With DFT-r2SCAN, we obtain for stage-1 EuC6 a (ρλ)_max (worst transport axis) of 105 ×10⁻¹⁶ Ω m².
Calculations on Ca3La2Mg4 (P-3m1) with DFT-r2SCAN yield a (ρλ)_max (worst transport axis) of 28.4 ×10⁻¹⁶ Ω m² and a spin polarization of the current of -7 %.
Calculations on Sc2NiAs (Amm2) with DFT-r2SCAN yield a (ρλ)_max (worst transport axis) of 38.2 ×10⁻¹⁶ Ω m².
Calculations on LaCeSi (I4/mmm) with DFT-r2SCAN yield a (ρλ)_max (worst transport axis) of 33.2 ×10⁻¹⁶ Ω m² and a spin polarization of the current of -35 %.
Calculations on SrCu9Si4 (I4/mcm) with DFT-r2SCAN yield a (ρλ)_max (worst transport axis) of 51.2 ×10⁻¹⁶ Ω m².
Calculations on NdCrOSe2 (C2/m) with DFT-r2SCAN yield a (ρλ)_max (worst transport axis) of 350 ×10⁻¹⁶ Ω m².
Calculations on Zr3Cu2Au (P4mm) with DFT-r2SCAN yield a (ρλ)_max (worst transport axis) of 33.8 ×10⁻¹⁶ Ω m².
Calculations on CaAu2Zn3 (P6/mmm) with DFT-r2SCAN yield a (ρλ)_max (worst transport axis) of 20.3 ×10⁻¹⁶ Ω m².
Calculations on La5Zn4 (C2/m) with DFT-r2SCAN yield a (ρλ)_max (worst transport axis) of 40.5 ×10⁻¹⁶ Ω m².
Calculations on monostrontium ruthenate (SrRuO3) (P6_3/mmc) with DFT-r2SCAN yield a (ρλ)_max (worst transport axis) of 62.6 ×10⁻¹⁶ Ω m².
Calculations on Sr3Pt7B2 (R-3m) with DFT-r2SCAN yield a (ρλ)_max (worst transport axis) of 45.8 ×10⁻¹⁶ Ω m².
Calculations on La2Rh5B4 (Fmmm) with DFT-r2SCAN yield a (ρλ)_max (worst transport axis) of 43.3 ×10⁻¹⁶ Ω m².
Calculations on Zr3WMn8 (P1) with DFT-r2SCAN yield a (ρλ)_max (worst transport axis) of 37.6 ×10⁻¹⁶ Ω m² and a spin polarization of the current of 2 %.
With DFT-r2SCAN, we obtain for RuCuP (Pmn2_1) a (ρλ)_max (worst transport axis) of 23.9 ×10⁻¹⁶ Ω m².
Calculations on Ag7PdF12 (R-3) with DFT-r2SCAN yield a (ρλ)_max (worst transport axis) of 109 ×10⁻¹⁶ Ω m² and a spin polarization of the current of -93 %.
With DFT-r2SCAN, we obtain for CaTiIr (P4/nmm) a (ρλ)_max (worst transport axis) of 31.9 ×10⁻¹⁶ Ω m² and a spin polarization of the current of 6 %.